crystal	symmetry	functional	remark	enthalpy of formation [eV per atom]
SnGeO2	P21/m	SCAN	doubtful: it includes the strain energy of another functional's geometry	-1.2